Simulation summary

| Compound | Space group | Case | Theory | Result |
|---|---|---|---|---|
| MgZr3As | Pm-3m | - | HSE06 | average DOS within approximately ±0.2 eV of the Fermi level 0.537 states/eV per atom |
| tetragonal intermetallic PdNiInBi | #99 | - | LDA | average DOS within approximately ±0.2 eV of the Fermi level 0.446 states/eV per atom; average band velocity magnitude at E$_F$ 5.351 10⁵ m/s |
| trigonal Mo$_3$CrAl$_2$C$_2$ (molybdenum chromium aluminum carbide) | #156 | shear strain of +6.75% between the [1-100] and [11-20] directions | r2SCAN | average DOS within approximately ±0.2 eV of the Fermi level 0.621 states/eV per atom; E$_{strain}$ 23.58 meV atom⁻¹; shear stress 8.476 GPa |
| rhombohedral TaSe$_2$ (tantalum selenide) | #166 | (0001) in-plane biaxial strain of +1.6% | r2SCAN+D3(BJ) | average DOS within approximately ±0.2 eV of the Fermi level 0.589 states/eV per atom; average band velocity magnitude at E$_F$ 4.676 10⁵ m/s; E$_{strain}$ 5.529 meV atom⁻¹; ⟨σ$_∥$⟩ (tension positive) 2.410 GPa |
| trigonal intermetallic Hf$_2$W$_7$ | #164 | (0001) in-plane biaxial strain of -2% | PBEsol | average DOS within approximately ±0.2 eV of the Fermi level 0.580 states/eV per atom; E$_{strain}$ 16.64 meV atom⁻¹; ⟨σ$_∥$⟩ (tension positive) -7.693 GPa |
| monoclinic SbGa$_3$N$_2$As$_2$ | #8 | P = 3 GPa | OFR2 | average DOS within approximately ±0.2 eV of the Fermi level 0.204 states/eV per atom |
| rhombohedral ScZrP$_2$ (scandium zirconium phosphide) | #166 | - | SG4 | average DOS within approximately ±0.2 eV of the Fermi level 0.375 states/eV per atom; average band velocity magnitude at E$_F$ 6.320 10⁵ m/s |
| tetragonal SiPd$_2$ | #139 | - | LDA+SOC | average DOS within approximately ±0.2 eV of the Fermi level 0.362 states/eV per atom |
| tetragonal BaY$_2$O$_2$ (barium yttrium oxide) | #139 | - | LDA | average DOS within approximately ±0.2 eV of the Fermi level 0.672 states/eV per atom |
| tetragonal intermetallic Ru$_2$PtNiAl$_4$ | #99 | - | PBEsol | average DOS within approximately ±0.2 eV of the Fermi level 0.411 states/eV per atom; Hill shear modulus 97.97 GPa; VRH-averaged elastic modulus E 252.8 GPa; elastic stiffness constant C$_{11}$ 291.5 GPa; elastic stiffness constant C$_{12}$ 163.9 GPa; elastic stiffness constant C$_{13}$ 137.6 GPa |
| rhombohedral intermetallic Sc$_4$NiPd$_2$Zn | #166 | - | LDA | average DOS within approximately ±0.2 eV of the Fermi level 0.776 states/eV per atom |
| cubic intermetallic TaRhNi$_4$ | #216 | (111) in-plane biaxial strain of -2% | r2SCAN-L | average DOS within approximately ±0.2 eV of the Fermi level 1.054 states/eV per atom |
| orthorhombic intermetallic Sc$_2$TaMn$_2$ | #65 | - | BEEF-vdW | average DOS within approximately ±0.2 eV of the Fermi level 0.982 states/eV per atom; spin polarization near the Fermi level -46.95 %; largest single-site spin moment (m$_{max}$) 1.193 μB |
| trigonal intermetallic Co$_2$AlGa$_2$ | #164 | - | MS0 | average DOS within approximately ±0.2 eV of the Fermi level 0.769 states/eV per atom |
| tetragonal intermetallic ZrTl$_2$Ga | #139 | - | HSE06 | average DOS within approximately ±0.2 eV of the Fermi level 0.266 states/eV per atom; average band velocity magnitude at E$_F$ 8.527 10⁵ m/s |
| CoPd5 | R32 | - | PBEsol+SOC | average DOS within approximately ±0.2 eV of the Fermi level 1.385 states/eV per atom; largest single-site spin moment (m$_{max}$) 2.157 μB; highest atom-resolved orbital moment m$_L$ in absolute value 0.123 μB |
| RhAuCu4 | Pmmm | +3% biaxial strain in the (001) plane | PBEsol | average DOS within approximately ±0.2 eV of the Fermi level 0.740 states/eV per atom; E$_{strain}$ 11.78 meV atom⁻¹; ⟨σ$_∥$⟩ (tension positive) 4.697 GPa |
| monoclinic InGeTe$_3$ | #11 | - | r2SCAN | average DOS within approximately ±0.2 eV of the Fermi level 0.297 states/eV per atom |
| rhombohedral W$_2$CoIrSi$_2$ (tungsten cobalt iridium silicide) | #166 | - | r2SCAN | average DOS within approximately ±0.2 eV of the Fermi level 0.590 states/eV per atom |
| tetragonal intermetallic Hf$_5$Bi$_4$ | #87 | (001) in-plane biaxial strain of -1.6% | r2SCAN+rVV10 | average DOS within approximately ±0.2 eV of the Fermi level 1.079 states/eV per atom |
| Ti2PtAl3 | Cmmm | +3% shear strain between [100] and [010] | TM | average DOS within approximately ±0.2 eV of the Fermi level 0.673 states/eV per atom |
| tetragonal ordered In$_{0.5}$Al$_{0.5}$Se | #123 | lattice parameters set to InSbSe$_2$ values | PBEsol | average DOS within approximately ±0.2 eV of the Fermi level 0.514 states/eV per atom; average band velocity magnitude at E$_F$ 7.422 10⁵ m/s |
| triclinic intermetallic WMo$_2$ | #2 | P = 5 GPa | WC | average DOS within approximately ±0.2 eV of the Fermi level 0.572 states/eV per atom |
| tetragonal intermetallic MgSc$_2$Co | #123 | - | WC | average DOS within approximately ±0.2 eV of the Fermi level 0.720 states/eV per atom; average band velocity magnitude at E$_F$ 3.518 10⁵ m/s; spin polarization near the Fermi level 0.47 %; largest single-site spin moment (m$_{max}$) 0.586 μB |